Compound & Symmetry & Method & Heat of formation [eV per atom] \\
\hline
GaAl2Sb3 & P63mc, No. 186 & r2SCAN+D4 & -0.21 \\